| Formula | Symmetry | Functional | ε(0) |
|---|---|---|---|
| Be2ZnMgSe4 | I-4, tetragonal | DFT (PBEsol) | 8.7 |